rhombohedral Al₂As₅B₂Ga in R3m, #160
functional: GGA-PBEsol
stiffness matrix element C33: 203.9 GPa
stiffness matrix element C44: 43.56 GPa
VRH Poisson's ratio: 0.248
hardness (Vickers, empirical estimate): 7.875 GPa
polycrystalline longitudinal sound velocity: 5.847 km s⁻¹
v_t (polycrystal): 3.385 km s⁻¹

Cs4KCuO2Se in P4/mmm
functional: r2SCAN+D4
remark: doubtful
average ε_∞: 3.344
polarization-averaged long-wavelength refractive index: 1.829

tetragonal Ir₃TaTi₄ in I4/mmm, #139
functional: PET-OMat-S (machine-learned potential)
stiffness matrix element C44: 77.47 GPa
VRH Poisson's ratio: 0.336
polycrystalline longitudinal sound velocity: 4.824 km s⁻¹
v_t (polycrystal): 2.399 km s⁻¹
Debye temperature Θ_D from the average sound velocity: 321.8 K

Ge2BiSbSe5 in Cm
functional: HISS
calculated minimum direct energy gap: 0.716 eV